Q: What does DFT-r2SCAN give for orthorhombic IrPtMg2O8 (Cmmm)?
A: The d ln M/d ln V is 0.29 and the hydrostatic bulk modulus is 152 GPa.